Calculated properties

DFT-PBEsol predicts that TiP-type HfAs (No. 194) (r2SCAN-optimized geometry) has a ballistic conductance per unit area across the (0001) plane of 0.209 ×10¹⁵ S/m², a ballistic conductance per unit area across the (10-10) plane of 0.281 ×10¹⁵ S/m², a ballistic conductance per unit area across the (11-20) plane of 0.286 ×10¹⁵ S/m² and a ballistic conductance per unit area across the (10-11) plane of 0.277 ×10¹⁵ S/m².
LAK + defect scattering theory gives oxygen in an interstitial position (Oᵢ) in Rh (No. 225) a Δρ0/c in the dilute limit of 3.36 μΩ cm per at.%.